Computed values

alpha-quartz SiO2 (P3221), Re-on-Si substitution (Re(Si)), M_tot = 4 μ_B at q = -1, M_tot = 3 μ_B at q = -2, metastable state at q = -2 by r²SCAN (remark: the spin is unsure; a lower electronic state was found; one vibration describes it poorly; such barriers missed their lab check, and real ones can be far lower) => classical capture barrier from the configuration-coordinate curves (electron capture at charge -1) 0.42 eV
O + Ga system (two neutral atoms in free space), lowest-energy state found, ratio of the interatomic potential to the unscreened nuclear repulsion by scalar-relativistic r²SCAN (remark: not checked against measurements) => screening function (0.4 Å apart) 0.107, screening function (0.45 Å apart) 0.0845, screening function (0.5 Å apart) 0.0675, screening function (0.6 Å apart) 0.0447, screening function (0.7 Å apart) 0.0306, screening function (0.8 Å apart) 0.0211
monoclinic HfO2 (P21/c), oxygen divacancy (Va(O)–Va(O)), charge -1, spin 1/2, on the O site with 4 Hf at a mean 2.20 Å and the O site with 4 Hf at a mean 2.20 Å, about Ci symmetry, nucleus: O with 3 Hf at 2.05 to 2.10 Å, 2.05 Å from the atom with the most spin, mean of 2 alike by r²SCAN on HSE06 geometries (remark: in a test radical the isotropic part was over 25% off the all-electron value) => isotropic ¹⁷O hyperfine coupling a 0.69 MHz, axial ¹⁷O hyperfine coupling b (A∥ = a + 2b) -1.74 MHz
β-SiC, Cd-on-Si substitution (Cd(Si)), 1 × 10^20 defects per cm^3, each with charge +1 and 3 unpaired electrons, no phonon scattering by free carriers by r²SCAN + T-matrix and Boltzmann transport (remark: this method missed its lab check on dopants that give free carriers; the defect's scattering is probably a little low; leaves out scattering by the defect's spin or reorientation; may not be converged in the phonon mesh) => lattice thermal conductivity at 300 K (with only the defect's force-constant change) 268 W/(m K)
the reaction CH3CH2CH2CH2* → CH3CH2CH2CH* + H* on Ir(211) by harmonic transition-state theory on RPBE//rev-vdW-DF2 => log10 of the forward rate constant in s⁻¹ (200 °C) 13.0, log10 of the forward rate constant in s⁻¹ (300 °C) 13.1, log10 of the forward rate constant in s⁻¹ (400 °C) 13.1, log10 of the backward rate constant in s⁻¹ (300 °C, per site at unit coverages) 7.5
W_6 on TiN(111) whose next N layer is fully replaced by NH, unreacted adsorbed state by RPBE (remark: the same calculation in r2SCAN+rVV10 missed its lab check; a larger cell may hold a lower, longer shape; rests on an intact structure that is metastable against reacting with the surface; an idealized termination) => energy of the heaped or upright form less the flat-lying form -5.24 eV
the reaction Ti(CH3)CpCl2* → TiCpCl2* + CH3* on Al-terminated Al3Ti(110) by rev-vdW-DF2 (remark: this method puts whole depositions too far uphill) => reaction energy (each species adsorbed separately) -0.64 eV
bare Mo(110), reaction GaCl3 → Ga* + Cl* + Cl* + Cl* (in which further bonds part too), 1.12 nm² cell, gas at 10 Pa by transition-state theory on optB88-vdW//r²SCAN+rVV10 (remark: r2SCAN+rVV10 missed its lab check on sticking probabilities; a lower, reacted state exists; an upper limit; no saddle was found) => log10 of the reaction probability per collision (250 °C) 0.0
gas-phase dissociation AlF3(thf) → AlF3 + THF, thf: tetrahydrofuran by r²SCAN-D4//ωB97X-D3(BJ) (remark: not checked against measurements) => bond dissociation energy at 0 K 1.70 eV
adsorption system BH2OC(CH3)(CHC(CH3)(O)) on rhodium (111) by r²SCAN+rVV10//rev-vdW-DF2 (remark: the same calculation in rev-vdW-DF2 missed its lab check on binding energies; some starts fell apart, so it may be short-lived; the slab's lower magnetic state isn't used) => harmonic free energy of adsorption at 10 Pa (200 °C) -1.13 eV, harmonic free energy of adsorption at 10 Pa (300 °C) -0.83 eV, harmonic free energy of adsorption at 10 Pa (400 °C) -0.53 eV
Nb (Im-3m), 1/2⟨111⟩ 71° mixed dislocation, Burgers vector 1/2⟨111⟩, line along ⟨111⟩, glide plane (110), dipole array with cores 23 Å apart by PBEsol (remark: not checked against measurements) => lowest change in an atom's Voronoi volume from the bulk (at the core) -4.1 %, highest change in an atom's Voronoi volume from the bulk (at the core) 10.0 %, width holding 25% to 75% of the edge component's slip 6.4 Å
hexagonal Ru (P63/mmc), atomic nitrogen adsorbed on the (0001) surface, unreconstructed, B-type step (close-packed, triangular microfacet) on the vicinal (01-19) surface, mean terrace width 10.5 Å, alternating A and B steps, one N per 8.1 Å of step edge by PBEsol (remark: not checked against measurements) => binding energy to the step (from its best terrace site to its best step site, positive if it gathers at steps) -0.31 eV, change in the step energy per length (on moving the N from the terrace to the step) 38 meV/Å, log10 of the ratio of its best step site's occupancy to its best terrace site's (dilute Boltzmann estimate at 25 °C) -5.2, log10 of the ratio of its best step site's occupancy to its best terrace site's (dilute Boltzmann estimate at 200 °C) -3.3, log10 of the ratio of its best step site's occupancy to its best terrace site's (dilute Boltzmann estimate at 400 °C) -2.3